Computed values

When gas-phase OH⁺ formation via e⁻ + CoCl$_{2}$(OH) → CoCl$_{2}$ + OH⁺ + 2e⁻ is calculated with CCSD(T)//ωB97X-D3(BJ) (remark: not checked against measurements; a large triples correction), the thermochemical threshold energy at 0 K is 14.95 eV. We ran PBE0-D3(BJ)//ωB97X-D3(BJ) on the O-loss channel forming RhCl⁻ in DEA to gaseous RhOCl (remark: not checked against measurements) and found that its thermochemical threshold energy at 0 K is 2.23 eV. We ran ωB97M-V//ωB97X-D3(BJ) on the gas-phase dissociative ionization e⁻ + GaMe(AsH3) → Ga(AsH3)⁺ + CH3 + 2 e⁻ (remark: not checked against measurements) and found that its thermochemical threshold energy at 0 K is 8.00 eV. When the gas-phase dissociative ionization e⁻ + BH(OiPr) → B(OiPr) + H⁺ + 2 e⁻ is calculated with B2GP-PLYP-D3(BJ)//ωB97X-D3(BJ) (remark: not checked against measurements), the thermochemical threshold energy at 0 K is 15.96 eV. We ran r²SCAN-D4//ωB97X-D3(BJ) on gas-phase NH$_{2}$⁺ formation via e⁻ + MoO$_{2}$Cl(NH$_{2}$) → MoO$_{2}$Cl + NH$_{2}$⁺ + 2e⁻ (remark: not checked against measurements) and found that its thermochemical threshold energy at 0 K is 15.00 eV. When Cl-atom loss on electron ionization of gaseous MoO$_{2}$Cl (products: MoO$_{2}$⁺ + Cl + 2 e⁻) is calculated with r²SCAN-D4//ωB97X-D3(BJ) (remark: not checked against measurements), the thermochemical threshold energy at 0 K is 13.28 eV. When the gas-phase dissociative electron attachment e⁻ + SiH2(NHtBu)2 → SiH(NHtBu)2⁻ + H is calculated with PBE0-D3(BJ)//ωB97X-D3(BJ) (remark: not checked against measurements), the thermochemical threshold energy at 0 K is 2.86 eV. We ran B2GP-PLYP-D3(BJ)//ωB97X-D3(BJ) on the O-loss channel forming CoCl⁻ in DEA to gaseous CoOCl (remark: not checked against measurements) and found that its thermochemical threshold energy at 0 K is 3.12 eV. When the process MnBr(CO)₂(g) + e⁻ → Mn(CO)₂(g) + Br⁺(g) + 2e⁻ is calculated with ωB97M-V//ωB97X-D3(BJ) (remark: not checked against measurements), the thermochemical threshold energy at 0 K is 15.59 eV. When the gas-phase dissociative electron attachment e⁻ + GeCl3(NMe2) → GeCl2(NMe2)⁻ + Cl is calculated with r²SCAN-D4//ωB97X-D3(BJ) (remark: not checked against measurements), the thermochemical threshold energy at 0 K is 0.77 eV. When the gas-phase dissociative electron attachment e⁻ + GaMe2(OEt) → GaMe2 + OEt⁻ is calculated with ωB97M-V//ωB97X-D3(BJ) (remark: not checked against measurements), the thermochemical threshold energy at 0 K is 2.46 eV. We ran PBE0-D3(BJ)//ωB97X-D3(BJ) on gas-phase NCO⁺ formation via e⁻ + Zr(NCO)$_{4}$ → Zr(NCO)$_{3}$ + NCO⁺ + 2e⁻ (remark: not checked against measurements) and found that its thermochemical threshold energy at 0 K is 16.83 eV.